First-principles data

Molybdenum-site hafnium (Hf_{Mo}) (next to 4 Mo and 12 Ru) in rhombohedral Mo₃Ru₇Ti₃ in R3m (on 1 of 12 sublattice sites) was studied in DFT-PBEsol, where its N(E) within ~0.4 eV of E_F equals 1.177 states/eV per atom.